DFT results

We ran r2SCAN+rVV10 on polar orthorhombic ZrO$_2$ (space group Pca2₁) ((001)-oriented film, +2% biaxial strain) and found that its mean Born effective charge of Zr is 5.37 e and its mean Born effective charge of O is -2.69 e.